DFT results

## Fe3Ir2Pt (space group P4/mmm, #123)
DFT-r2SCAN results
mean Bader charge (Fe): 0.80 e
mean Bader charge (Ir): -0.80 e
mean Bader charge (Pt): -0.79 e

## La2Zn (space group I4/mmm, #139)
DFT-r2SCAN results
mean Bader charge (La): 0.66 e
mean Bader charge (Zn): -1.31 e

## Hf2Ni2Sn (space group P4_2/mnm, #136)
DFT-r2SCAN results
mean Bader charge (Hf): 1.52 e
mean Bader charge (Ni): -1.23 e
mean Bader charge (Sn): -0.58 e

## Cs2KTiF6 (space group Immm, #71)
r²SCAN+U results
mean Bader charge (Cs): 0.92 e
mean Bader charge (K): 0.89 e
mean Bader charge (Ti): 2.19 e
mean Bader charge (F): -0.82 e